First-principles data

Crystal & Symmetry & System & Functional & Result \\
\hline
AgSeVO$_{5}$ & Pbcm & -0.75% biaxial strain in the (100) plane & DFT (PBEsol) & longest distance from V to its first shell of neighbours 1.983 Å; strain normal to the (100) plane 1.397 % \\
orthorhombic WV2CN2 & Amm2 & +3% isotropic strain within the (001) plane & DFT (PBEsol) & longest distance from V to its first shell of neighbours 2.156 Å; strain normal to the (001) plane -1.440 % \\
zirconium vanadium phosphide (ZrVP) & Pnma & - & r2SCAN meta-GGA & longest distance from V to its first shell of neighbours 2.602 Å \\
TiVO4 & Cmmm & -0.5% uniaxial strain along [001] & DFT (PBEsol) & longest distance from V to its first shell of neighbours 1.936 Å; mean transverse strain 0.162 % \\
Nb2VN3 & Cm & +3% uniaxial strain along [001] & DFT (PBE) & longest distance from V to its first shell of neighbours 2.240 Å; mean transverse strain -0.662 % \\
hafnium vanadium oxide (HfVO$_{4}$) & Cmmm & -1.5% biaxial strain in the (001) plane & DFT (PBEsol) & longest distance from V to its first shell of neighbours 1.964 Å; strain normal to the (001) plane 1.248 % \\
TaNb2VO10 & Pm & +1% uniaxial strain along [010] & r2SCAN meta-GGA & longest distance from V to its first shell of neighbours 2.014 Å; mean transverse strain -0.291 % \\
niobium vanadium phosphide (NbVP$_{2}$) & Imm2 & -4.5% biaxial strain in the (001) plane & DFT (PBE) & longest distance from V to its first shell of neighbours 2.387 Å; strain normal to the (001) plane 5.016 % \\
Sb$_{4}$GaVO$_{10}$ & Cm & -1.6% biaxial strain in the (001) plane & DFT (PBE) & longest distance from V to its first shell of neighbours 1.729 Å; strain normal to the (001) plane 0.434 % \\
niobium vanadium oxide (NbVO$_{5}$) & Pnma & - & DFT (PBEsol) & longest distance from V to its first shell of neighbours 1.733 Å \\
titanium vanadium niobium oxide (TiV$_{2}$NbO$_{8}$) & Pm & +2% biaxial strain in the (010) plane & DFT (PBEsol) & longest distance from V to its first shell of neighbours 1.978 Å; strain normal to the (010) plane -1.323 % \\
vanadium tantalum selenide (VTaSe$_{4}$) & Cmmm & +0.75% uniaxial strain along [001] & DFT (PBE) & longest distance from V to its first shell of neighbours 2.606 Å; mean transverse strain -0.212 % \\
brannerite-type zinc metavanadate & - & -3.6% uniaxial strain along [010] & r2SCAN meta-GGA & longest distance from V to its first shell of neighbours 1.820 Å \\
tantalum vanadium oxide (Ta$_{3}$VO$_{10}$) & Pm & +1.6% biaxial strain in the (001) plane & r2SCAN meta-GGA & longest distance from V to its first shell of neighbours 1.749 Å; strain normal to the (001) plane -1.364 % \\
vanadium tungsten carbide (VWC) & Pmn2$_{1}$ & - & DFT (PBE) & longest distance from V to its first shell of neighbours 2.057 Å \\
β-Zn2V2O7 & C2/m & -2.4% uniaxial strain along [100] & r2SCAN meta-GGA & longest distance from V to its first shell of neighbours 1.764 Å; mean transverse strain 0.821 % \\